| Compound | System | Method | Remark | Force F exerted on the projectile [eV/Å] | Projectile–Si nearest-neighbor distance [Å] | Depth of the impinging particle referenced to the topmost atom of the host (positive downwards) [Å] |
|---|---|---|---|---|---|---|
| a-Si3N4 with F and NH after structural rearrangement | one impact of a neutral 25 eV H atom, incident along the surface normal, on a trajectory passing 1.77 Å from the H atom 0.7 Å above the top and 1.30 Å from the N atom at the top, substrate at 0 K, at the moment of maximum force on the projectile | r²SCAN molecular dynamics | one trajectory, not a mean; a learned potential made the glass | 60.8 | 0.82 | 0.79 |